{"formula": "H/Ge(100)-(2×1) (two H per dimer, one on each atom)", "case": "recoil ejection of H from the surface, outermost H coordinated to 1 Ge of the surface, one run after a 3.311 eV kick straight out along the normal, lateral cell area 1.28 nm², 0 K", "xc": "r2SCAN molecular dynamics", "force pulling the H back (at 2.26 fs) [eV/Å]": 2.62, "force pulling the H back (at 5.24 fs) [eV/Å]": 2.13, "force pulling the H back (at 9.65 fs) [eV/Å]": 0.70, "force pulling the H back (at 15.81 fs) [eV/Å]": 0.29}
{"formula": "(100) silicon substrate, originally bare with buckled dimers in a p(2×2) pattern, that has taken up 3.4 × 10¹⁴ HBr/cm²", "case": "recoil ejection of H from the surface, H atom 0.62 Å below the topmost atom, with 1 H-Si bond to the surface, 3.719 eV recoil along the outward surface normal, 1.18 nm² cell, 0 K, single trajectory", "xc": "r2SCAN molecular dynamics", "force pulling the H back (at 2.13 fs) [eV/Å]": 2.99, "force pulling the H back (at 4.96 fs) [eV/Å]": 2.46, "force pulling the H back (at 9.25 fs) [eV/Å]": 0.77, "force pulling the H back (at 15.35 fs) [eV/Å]": 0.30}
{"formula": "hydroxylated monoclinic HfO2(001) with 7.6 bridging OH per nm²", "case": "recoil ejection of H from the surface, outermost H coordinated to 1 O of the surface, one run after a 6.641 eV kick straight out along the normal, lateral cell area 1.06 nm², 0 K", "xc": "r2SCAN molecular dynamics", "force pulling the H back (at 1.57 fs) [eV/Å]": 5.14, "force pulling the H back (at 3.53 fs) [eV/Å]": 4.79, "force pulling the H back (at 6.69 fs) [eV/Å]": 1.91, "force pulling the H back (at 11.82 fs) [eV/Å]": 0.13, "force pulling the H back (at 17.66 fs) [eV/Å]": 0.04}
{"formula": "molybdenum (110) (clean starting surface, added hydrogen coverage 21.5 nm⁻²)", "case": "recoil ejection of H from the surface, PKA: outermost H with 2 H–Mo bonds to the surface, E_PKA = 2.728 eV, direction: outward normal, cell: 0.84 nm², temperature: 0 K, one trajectory", "xc": "r2SCAN molecular dynamics", "force pulling the H back (at 2.45 fs) [eV/Å]": 1.94, "force pulling the H back (at 5.54 fs) [eV/Å]": 1.92, "force pulling the H back (at 10.3 fs) [eV/Å]": 0.65, "force pulling the H back (at 17.54 fs) [eV/Å]": 0.20, "force pulling the H back (at 25.28 fs) [eV/Å]": 0.08}